Calculations on 2H-AlP (under 3 GPa pressure) with HSE06@PBE yield a calculated band gap of 2.65 eV. In experiments on AlP (F-43m) at ambient pressure, the band gap is 2.45 eV (300 K).